According to rev-vdW-DF2, an ordered monolayer of the carboxylic acid C5H10O2 (R-COOH → RCOO* + ½ H2, R = butyl) on bare β-Mo2N(001) (grafting density 3.69 molecules/nm², 2 per simulation cell) (remark: this kind of calculation missed its lab check; r2SCAN+rVV10's magnetism here may be an artefact) has a monolayer height, measured from the uncoated surface's highest atom to the molecules' highest atom with H omitted of 5.4 angstrom. At the rev-vdW-DF2 level, an ordered monolayer of the carboxylic acid C8H8O2 (R-COOH → RCOO* + ½ H2, R = benzyl) on clean Au(111) (grafting density 3.43 molecules/nm², 1 per simulation cell) (remark: this kind of calculation missed its lab check; without the herringbone reconstruction) shows a monolayer height, measured from the uncoated surface's highest atom to the molecules' highest atom with H omitted of 6.4 angstrom. At the rev-vdW-DF2 level, an ordered monolayer of the amine C10H6F17N (R-NH2 → RNH2*, R = 1H,1H,2H,2H-perfluorodecyl) on bare Ta(110) (3.26 molecules per nm², 1 per cell) (remark: this kind of calculation missed its lab check) shows a monolayer height, measured from the uncoated surface's highest atom to the molecules' highest atom with H omitted of 14.4 angstrom. At the rev-vdW-DF2 level, an ordered monolayer of the phosphonic acid C7H9O3P (R-PO(OH)2 → RPO3H* + H*, R = benzyl, H* on a surface anion) on (-111) face of bare monoclinic HfO2 (grafting density 4.58 molecules/nm², 2 per simulation cell) (remark: this kind of calculation missed its lab check; a proton has passed between the heads, so the equation gives their average form) shows a monolayer height, measured from the uncoated surface's highest atom to the molecules' highest atom with H omitted of 7.6 angstrom. At the rev-vdW-DF2 level, an ordered monolayer of the alkyne C6H10 (R-C≡CH → RCC* + ½ H2, R = butyl) on bare (110)-oriented RuAl surface (grafting density 5.32 molecules/nm², 2 per simulation cell) (remark: this kind of calculation missed its lab check; r2SCAN+rVV10's magnetism here may be an artefact) shows a monolayer height, measured from the uncoated surface's highest atom to the molecules' highest atom with H omitted of 6.9 angstrom. According to rev-vdW-DF2, an ordered monolayer of the sulfonic acid C10H5F17O3S (R-SO3H → RSO3* + ½ H2, R = 1H,1H,2H,2H-perfluorodecyl) on bare TiN(100) (3.2 molecules per nm², 2 per cell) (remark: this kind of calculation missed its lab check) has a monolayer height, measured from the uncoated surface's highest atom to the molecules' highest atom with H omitted of 14.1 angstrom. At the rev-vdW-DF2 level, an ordered monolayer of the thiol C8H18S (R-SH → RS* + ½ H2, R = octyl) on clean Ni(111) (grafting density 4.81 molecules/nm², 1 per simulation cell) (remark: this kind of calculation missed its lab check) shows a monolayer height, measured from the uncoated surface's highest atom to the molecules' highest atom with H omitted of 10.2 angstrom. At the rev-vdW-DF2 level, an ordered monolayer of the sulfonic acid C12H26O3S (R-SO3H → RSO3* + H*, R = dodecyl, H* on a surface anion) on bare rutile TiO2(110) (3.49 molecules per nm², 2 per cell) (remark: this kind of calculation missed its lab check; sensitive to the slab's thickness) shows a monolayer height, measured from the uncoated surface's highest atom to the molecules' highest atom with H omitted of 11.4 angstrom. According to rev-vdW-DF2, an ordered monolayer of the thiol C11H22S (R-SH → RS* + ½ H2, R = undec-10-enyl) on clean Ir(111) (grafting density 3.93 molecules/nm², 1 per simulation cell) (remark: this kind of calculation missed its lab check) has a monolayer height, measured from the uncoated surface's highest atom to the molecules' highest atom with H omitted of 11.4 angstrom. At the rev-vdW-DF2 level, an ordered monolayer of the carboxylic acid C19H38O2 (R-COOH → RCOO* + ½ H2, R = octadecyl) on bare CoSi2(111), ending in a Si-Co-Si trilayer (3.28 molecules per nm², 2 per cell) (remark: this kind of calculation missed its lab check) shows a monolayer height, measured from the uncoated surface's highest atom to the molecules' highest atom with H omitted of 15.6 angstrom. At the rev-vdW-DF2 level, an ordered monolayer of the carboxylic acid C9H18O2 (R-COOH → RCOO* + H*, R = octyl, H* on a surface anion) on bare (10-10)-oriented GaN surface (grafting density 4.06 molecules/nm², 2 per simulation cell) (remark: this kind of calculation missed its lab check) shows a monolayer height, measured from the uncoated surface's highest atom to the molecules' highest atom with H omitted of 10.0 angstrom.